zinc-blende GeSi, substitutional Fe on the Ge site, ordered model, neutral by DFT-PBEsol (remark: from a small supercell, whose images affect the defect strongly) -> diagonal element of the isotropic on-site force-constant matrix of Fe 15.7 eV/Å²
diamond cubic Si, Fe interstitial, charge +1, 3 unpaired electrons by DFT (r2SCAN) (remark: rough, as its electronic state depends on the k-points) -> smallest eigenvalue of the on-site force-constant matrix of Fe 4.2 eV/Å², on-site force constant of Fe along the intermediate principal axis 4.2 eV/Å², on-site force constant of Fe along the stiffest direction 7.8 eV/Å²